| compound | system | functional | remark | isotropic ²⁹Si hyperfine coupling a [MHz] | axial ²⁹Si hyperfine coupling b (A∥ = a + 2b) [MHz] |
|---|---|---|---|---|---|
| silicon (Si) | zinc–oxygen defect pair (Zn_Si–O_i), charge -1, spin 1/2, about Cs symmetry, nucleus: Si with 3 Si at 2.33 to 2.36 Å and 1 Zn at 2.36 Å, 3.46 Å from the atom with the most spin | PBEsol on HSE06 geometries | the isotropic part lacks core polarization | -90.9 | -12.6 |